{"compound": "LaNiRhY", "space_group": "Amm2", "method": "PET-OMat-S (machine-learned potential)", "remark": "without LO-TO splitting", "top zone-centre optical mode [cm-1]": 148}
{"compound": "Ag2Au2Nb", "space_group": "Cm", "method": "PET-OMat-S (machine-learned potential)", "volume [A^3/atom]": 17.8}
{"compound": "ordered Mg0.4Cd0.2Zn0.4Te", "space_group": "I-4m2", "method": "PBEsol", "ε(0)": 10.1}
{"compound": "ordered Cs0.25K0.25Rb0.5MgBi", "space_group": "I4mm", "method": "HSE06", "calculated band gap E_g [eV]": 0.90}
{"compound": "La2Ni3P4", "space_group": "P-4m2", "method": "PBEsol", "volume [A^3/atom]": 16.2}
{"compound": "MgS6Zn5", "space_group": "C2/m", "method": "PBEsol", "ΔH_f [eV atom⁻¹]": -0.71}
{"compound": "MgSiO3 (magnesium metasilicate)", "space_group": "R32", "system": "at a pressure of 6 GPa", "expt.": "MgSiO3 (enstatite, Pbca) at ambient pressure: thermal conductivity 4.5 W/(m K) (298 K, average of literature measurements, mostly 20-35 C), thermal conductivity 4.34 W/(m K) (293 K)", "method": "PET-OMAD-S (machine-learned potential)", "average lattice thermal conductivity at 300 K [W/m·K]": 20.08, "lattice thermal conductivity perpendicular to the c axis at 300 K [W/m·K]": 17.40, "c-axis κ_lat at 300 K [W/m·K]": 25.43, "lattice thermal conductivity (κ_xx + κ_yy + κ_zz)/3 at 300 K with one isotope per element [W/m·K]": 20.34}
{"compound": "C2SSiV4", "space_group": "P-6m2", "method": "PET-OMat-S (machine-learned potential)", "ΔH_f [eV atom⁻¹]": -0.66}
{"compound": "In6BiSb2Te2Se", "space_group": "C2/m", "method": "PET-MAD-S 1.6 (machine-learned potential)", "bulk modulus B [GPa]": 50}
{"compound": "CuHg7", "space_group": "Fmmm", "system": "lattice parameters set to Ag7Cu values", "method": "HSE06", "calculated band gap E_g [eV]": 0.00}
{"compound": "Al3GeLa2", "space_group": "Pmm2", "method": "r2SCAN", "ΔH_f [eV atom⁻¹]": -0.68}
{"compound": "CuC4N2H4Cl2", "space_group": "C2/m", "system": "at a pressure of 3 GPa", "method": "rVV10", "softest optical mode frequency at q = 0 (negative if unstable) [cm-1]": 107.0}
{"compound": "B2CoNi", "space_group": "Amm2", "system": "at a pressure of 8 GPa", "method": "PBEsol", "electron-phonon coupling constant λ": 0.338, "conduction-electron mean free path at 300 K [nm]": 6.469}
{"compound": "GaInSe2Te", "space_group": "Cm", "system": "(001) plane strained biaxially by -0.75%", "method": "PET-OMat-S+D3(BJ) (machine-learned potential)", "remark": "without LO-TO splitting", "top zone-centre optical mode [cm-1]": 289}
{"compound": "GeSiO4", "space_group": "Cmmm", "system": "at 16 GPa", "method": "PBEsol", "volume [A^3/atom]": 8.2}
{"compound": "Pb2Sn2SeTe3", "space_group": "R3m", "system": "-0.5% biaxial strain in the (0001) plane", "method": "r2SCAN", "volume [A^3/atom]": 32.3}